DFT results

Ba2CuO3 (No. 71); HISS; volume per atom 16.8 Å3/atom
ordered Ta2Mo0.5W2.5 (No. 123); WC; volume per atom 16.4 Å3/atom
Ga4BSb5 (No. 160); SevenNet-0 (machine-learned potential); volume per atom 27.2 Å3/atom
Ti3Mo2Rh (No. 123); DFT (r2SCAN); volume per atom 15.3 Å3/atom
InGa2B2P5 (No. 160); SCAN+rVV10; volume per atom 17.5 Å3/atom
YCuMnGe2 (No. 119); DFT (LDA); volume per atom 16.1 Å3/atom
Fr2Tl3InCl6 (No. 38); DFT-PBEsol (remark: doubtful: the cells may differ in a second way, such as a distortion that only some of them made, so their differences needn't come from the stated change); volume per atom 36.1 Å3/atom
K2TlCl3 (No. 71), biaxial ε_∥ = +1%, (100) plane; DFT-PBEsol; volume per atom 31.2 Å3/atom
Mo3GaC2 (P63/mmc); r2SCAN+SOC; volume per atom 12.4 Å3/atom
HfSc3In4 (No. 139); DFT (r2SCAN); volume per atom 22.0 Å3/atom
HfInN2 (No. 123); AM05; volume per atom 12.2 Å3/atom
MnHgSe2 (R-3m); DFT-PBEsol; volume per atom 21.5 Å3/atom
ScPtCuIn (No. 216); BEEF-vdW; volume per atom 17.7 Å3/atom
Tl3H2Br (No. 71), at 1.5 GPa; DFT-PBEsol; volume per atom 20.9 Å3/atom
LaCuAl2Ga (No. 42); HISS; volume per atom 19.3 Å3/atom
Eu2O2S (No. 164); DFT (r2SCAN); volume per atom 17.6 Å3/atom